Simulation summary

| compound | space group | system | functional | remark | energy of substitution [eV] |
|---|---|---|---|---|---|
| AlSiTa4 | #97 | Ti(Ta) center, substitution level 1/16 | DFT-PBEsol | - | -0.2 |
| S2SeY4 | #166 | Cl(S) center, substitution level 1/8 | BEEF-vdW | doubtful: it includes the strain energy of another functional's geometry | 1.7 |
| Cd3Hg4MgTe8 | #6 | Pb(Hg) center (site 1 of 4), substitution level 1/8 | DFT-HSE06 | - | 0.4 |
| CsNaO3Ti | #63 | P(O) center (6-fold site), substitution level 1/18 | DFT-HSE06 | - | 5.6 |
| AsLaPt | #194 | Al(As) center, substitution level 1/12 | SOGGA | doubtful: it includes the strain energy of another functional's geometry | 1.4 |
| AlIn5P6 | #5 | Ge(P) center (site 3 of 3), substitution level 1/18 | DFT-HSE06 | doubtful: it includes the strain energy of another functional's geometry | 2.2 |
| Bi3Se4 | #166 | P(Se) center (6-fold site), substitution level 1/16 | PBEsol+D3(BJ) | doubtful: it includes the strain energy of another functional's geometry | 0.5 |
| CoIn8 | #157 | Mg(In) center (next to 9 In), substitution level 1/24 | MACE-MPA-0 (machine-learned potential) | - | -0.1 |
| TaMoS2Se2 | - | N substituting for S (next to 2 Mo and 1 Ta) in a sheet, 1 in 12 | r2SCAN+SOC | doubtful: it includes the strain energy of another functional's geometry | 1.8 |
| CuSiY | #194 | Sc(Y) center, substitution level 1/8 | r2SCAN+SOC | - | 0.4 |
| KNaGdTaO5 | P4/nmm | F substituting for O (4-fold site), 1 in 20 | DFT-r2SCAN | - | 1.0 |
| Na2SrO2 | P-3m1 | Ba substituting for Sr, 1 in 6 | DFT-r2SCAN | - | 0.5 |